First-principles data

clean Ir(111), surface Ir atom (bonded to 9 Ir, and to Mo of the adsorbate; 0.1 Å above the adsorbate-free surface's top heavy atom) beside the adsorbed product of the step MoO2Cl2 → MoO2Cl* + Cl*, adsorbate coverage of 0.98 per nm² by r2SCAN on r2SCAN+rVV10 geometries (remark: the product may have lower forms) => ground-state Bader charge of Ir -0.28 e, Bader charge of Ir with the core hole (hole charge included) -0.42 e